{"formula": "Cs2TlYCl6", "sg": "P2_1/c", "xc": "r²SCAN+rVV10 shifted to the HSE06 gap", "refractive index at 589 nm for light polarized at 10° to a": 1.76, "n at 589 nm along the indicatrix axis 44° from the crystallographic c axis": 1.76, "b-axis refractive index at 589 nm": 1.77}
{"formula": "CdC2H3PO3·H2O", "sg": "Pmn2_1", "xc": "r²SCAN+SOC", "spin splitting ΔEVB [meV]": 0.00, "conduction band spin-splitting energy [meV]": 0.00}
{"formula": "Ca6In5Bi", "sg": "Cmmm", "xc": "DFT (r2SCAN)", "density of states at the Fermi level [per eV per atom]": 0.34}
{"formula": "LaCo5", "sg": "Cmmm", "xc": "DFT (r2SCAN)", "calculated E_gap [eV]": 0.00}
{"formula": "CaMo2Si2C", "sg": "P4/mmm", "xc": "DFT (r2SCAN)", "average Bader volume per Ca atom [Å^3]": 13.0, "average Bader volume per Mo atom [Å^3]": 15.5, "average Bader volume per Si atom [Å^3]": 19.8, "average Bader volume per C atom [Å^3]": 11.7}
{"formula": "Sc6Sn2Ge", "sg": "P-62m", "xc": "DFT (r2SCAN)", "tin electric field gradient (Vzz) [×10²¹ V/m²]": 6.91, "electric field gradient asymmetry η at the tin nucleus": 0.00, "germanium electric field gradient (Vzz) [×10²¹ V/m²]": -7.34, "electric field gradient asymmetry η at the germanium nucleus": 0.00, "size of the Ge NMR quadrupolar coupling CQ [MHz]": 34.8, "highest zero-field quadrupole resonance frequency of the Ge nuclei [MHz]": 5.80}
{"formula": "ordered MgTa0.5Nb1.5N3", "sg": "C2/m", "xc": "DFT (r2SCAN)", "average Bader volume per Mg atom [Å^3]": 4.4, "average Bader volume per Ta atom [Å^3]": 10.1, "average Bader volume per Nb atom [Å^3]": 11.1, "average Bader volume per N atom [Å^3]": 12.1}
{"formula": "Np2H2TeS", "sg": "P-3m1", "xc": "DFT (r2SCAN)", "average Bader volume per Np atom [Å^3]": 20.4, "average Bader volume per H atom [Å^3]": 7.4, "average Bader volume per Te atom [Å^3]": 32.9, "average Bader volume per S atom [Å^3]": 24.5}